Simulation summary

C [Fd-3m], O-vacancy pair (OC–VC), charge -1, spin 3/2, about Cs symmetry, nucleus: C with 3 C at 1.49 to 1.50 Å, 4.23 Å from the atom with the most spin, mean of 3 alike | DD-PBE0 on HSE06 geometries (remark: the ground state is unsure) | A_iso(¹³C): 87.6 MHz | b(¹³C) (where A∥ = a + 2b): 18.4 MHz | N↑ − N↓ in the atom's Voronoi cell: 0.516 electrons